Computed values

PET-OMat-S (machine-learned potential) predicts that orthorhombic cesium lead tribromide (under uniaxial strain of -0.8% in the [001] direction) has a total energy per atom referenced to zero strain of 0.089 meV per atom and a uniaxial normal stress (compression negative) of -0.088 GPa.
PET-OMat-S (machine-learned potential) gives AgSr2Br5 (C2/c) a ΔE_f of -1.82 eV per atom.
GGA-PBEsol gives yttrium vanadate (P2/c, no. 13) (remark: doubtful: it relaxed to a cell whose proportions differ from the given one's by over 8%) a B_0 of 152 GPa. Experimentally, YVO4 (I41/amd) has a bulk modulus of 138 GPa.
PET-MAD-S 1.6 (machine-learned potential) gives AlZn2Ba (R-3m, no. 166) (remark: without LO-TO splitting) a top zone-centre optical mode of 289 cm-1.